First-principles data

rev-vdW-DF2 run on Sc5Ir6Sn in C2/m, Nb_Sc (site 2 of 3), 1 in 10 finished: density of states within about 0.4 eV of the Fermi energy = 0.346 states/eV per atom